Simulation summary

* diamond cubic Si (space group Fd-3m, #227), substitutional gold adjacent to fluorine at an interstitial site, charge +1, spin 1/2, about Cs symmetry, nucleus: F with 1 Si at 1.62 Å, part of the defect, 3.19 Å from the atom with the most spin: HSE Voronoi atomic spin population ρ 0.014 electrons, p-orbital spin population in the atom's PAW sphere 0.003 electrons
* beta-Si<sub>3</sub>N<sub>4</sub>, substitutional iron impurity at the silicon site, charge +1, spin 5/2, about Cs symmetry, nucleus: Si with 4 N at 1.72 to 1.74 Å, 3.1 Å from the atom with the most spin, mean of 2 alike: HSE (remark: a state with opposed spins is lower; not HSE06's ground state) Voronoi atomic spin population ρ 0.014 electrons, s contribution to the site's PAW-sphere spin magnetisation 0.003 electrons, p-orbital spin population in the atom's PAW sphere 0.007 electrons, N<sub>d</sub>↑ − N<sub>d</sub>↓ in the atom's PAW sphere 0.002 electrons